First-principles data

## Ga$_{2}$SbP (space group P$\bar{4}$m2), (112) surface
r²SCAN results
ionization energy: 4.95 eV

## SrI$_{4}$ (space group C2/m)
r²SCAN results
energy of formation: -1.13 eV/atom

## Ca$_{4}$Cu$_{3}$Mn$_{2}$O$_{4}$S$_{4}$ (space group Ibam)
r²SCAN results
shear modulus: 56 GPa
Young's modulus: 142 GPa

## Ba4P2O (space group P21/c)
r²SCAN results
volume: 32.0 Å³/atom

## CsZn4P3 (space group P4/mmm), (001) surface
r2SCAN+rVV10 results
surface energy: 0.42 J/m2

## IST (In$_{3}$SbTe$_{2}$) (space group Immm), (105) surface
r2SCAN+rVV10 results
work function: 4.52 eV

## Hf2Sb3Te (space group Pnnm), (011) surface
r2SCAN+rVV10 results
work function: 4.65 eV

## RaVS$_{3}$ (space group Cmc2$_{1}$)
HSE06 results
calculated band gap: 1.93 eV